Calculated properties

Crystal & Case & Functional & Maximum bond angle θ(C-Mo-N) [°] \\
\hline
gaseous Mo(CO)4(N2)⁻ & doublet, anion of: tetracarbonyl(dinitrogen)molybdenum & ωB97X-D3(BJ) & 172 \\
gaseous Mo(CO)4(N2) & name: tetracarbonyl(dinitrogen)molybdenum & ωB97X-D3(BJ) & 178 \\